When Bi2InO4F [C2/m] (+1.6% biaxial strain in the (001) plane) is calculated with r²SCAN, the volume is 14 Å³/atom.
When InAl5As3P3 [P3m1] (-1.5% uniaxial strain along [11-20]) is calculated with GGA-PBEsol, the volume is 22 Å³/atom.